Simulation summary

Compound & Symmetry & Theory & net magnetic moment μ [Bohr magnetons per atom] \\
\hline
tetragonal TaMnNi$_{6}$ & P4/mmm & DFT (LDA) & 0.54 \\